Simulation summary

According to PBEsol+D3(BJ), a (1 0 0)-oriented SrAg2GaGe surface (space group I4mm) (4.5 Å thick film) (remark: doubtful: it includes the strain energy of another functional's geometry) has an E_surf of 1.31 J m-2.
According to r2SCAN+D3(BJ)-ATM, a (0 0 1)-oriented V2TiO5 surface (space group Cmcm) (9.7 Å thick film) (remark: doubtful: it includes the strain energy of another functional's geometry) has an E_surf of 1.34 J m-2.
At the r2SCAN+SOC level, a (11-20)-oriented Zr3C2 surface (space group R-3m) (5.0 Å thick film) shows an E_surf of 2.68 J m-2.
At the r2SCAN level, a (10-10)-oriented MgYPd4Sn2 surface (space group R-3m) (6.7 Å thick film) shows an E_surf of 1.25 J m-2.